B segregated at the Σ5 (210)[001] symmetric tilt grain boundary in fcc Rh, one solute atom per 0.81 nm² / DFT (r2SCAN) (remark: this method missed its lab check) / solute binding energy at the most stable site relative to an interstitial site in bulk Rh, negative if bound: -1.20 eV